crystal & system & method & remark & result \\
\hline
fluorine substituting for oxygen in amorphous indium gallium zinc oxide (In:Ga:Zn = 2:3:1) & Fermi energy set to the CBM, with respect to ½F₂ and ½O₂ & DD-PBE0 & a learned potential made the glass; not checked against measurements; some of its traps are shallow in r2SCAN, and may ionise in a larger cell & site-to-site variation (standard deviation) of ΔHf for the defect with charge -1 0.70 eV \\
an O vacancy holding one H in amorphous In2O3 & Fermi level at the conduction band minimum, against ½O2 and ½H2 & DFT (r2SCAN) & a learned potential made the glass; not checked against measurements & site-to-site variation (standard deviation) of ΔHf for the defect with charge +1 0.31 eV \\
chlorine substituting for oxygen in amorphous indium gallium zinc oxide (In:Ga:Zn = 1:2:1) & Fermi energy set to the CBM, with respect to ½Cl₂ and ½O₂ & DFT (r2SCAN) & a learned potential made the glass; not checked against measurements & site-to-site variation (standard deviation) of ΔHf for the defect with charge +1 0.55 eV \\
an O vacancy holding one H in amorphous In-Ga oxide (In:Ga = 1:2) & Fermi level at the conduction band minimum, against ½O2 and ½H2 & DFT (r2SCAN) & a learned potential made the glass; not checked against measurements & site-to-site variation (standard deviation) of ΔHf for the defect with charge +1 0.35 eV \\
H_i defect in amorphous In-Ga oxide, cation ratio In:Ga = 1:5 & Fermi energy at EC, chemical potential set by ½H₂ & DD-PBE0 & a learned potential made the glass; not checked against measurements & site-to-site variation (standard deviation) of ΔHf for the defect with charge +1 0.30 eV; site-to-site standard deviation of the defect formation energy (q = -1, hydride only for q = -1) 0.27 eV \\
substitutional hydrogen on an oxygen site, H_O, in amorphous indium gallium zinc oxide (In:Ga:Zn = 10:1:1) & Fermi energy set to the CBM, with respect to ½O₂ and ½H₂ & HISS & a learned potential made the glass; not checked against measurements & site-to-site variation (standard deviation) of ΔHf for the defect with charge +1 0.33 eV \\
substitutional hydrogen on an oxygen site, H_O, in amorphous indium gallium zinc oxide (In:Ga:Zn = 5:1:3) & Fermi energy set to the CBM, with respect to ½O₂ and ½H₂ & DFT (r2SCAN) & a learned potential made the glass; not checked against measurements; some of its traps are shallow in r2SCAN, and may ionise in a larger cell & site-to-site variation (standard deviation) of ΔHf for the defect with charge -1 0.32 eV \\
nitrogen substituting for oxygen in amorphous indium gallium zinc oxide (In:Ga:Zn = 2:1:1) & Fermi energy set to the CBM, with respect to ½N₂ and ½O₂ & DFT (r2SCAN) & a learned potential made the glass; not checked against measurements, and a related check on crystals missed; a single hole may be bound too weakly & site-to-site variation (standard deviation) of ΔHf for the defect with charge 0 0.18 eV \\